| crystal | case | theory | mean length of its Mg-O bonds to the surface (before the kick) [Å] | net atomic charge from Bader analysis of the Mg atom about to be kicked [e] | average net atomic charge (Bader) per O atom bonded to it before the recoil is applied [e] |
|---|---|---|---|---|---|
| adsorbate-free MgO(100) | recoil ejection of Mg from the surface, Mg knocked outward at 0° to the surface normal, starting 0.04 Å below the highest atom, 5 Mg-O bonds to the substrate, 1.41 nm² supercell at 0 K | r2SCAN meta-GGA | 2.10 | 1.67 | -1.67 |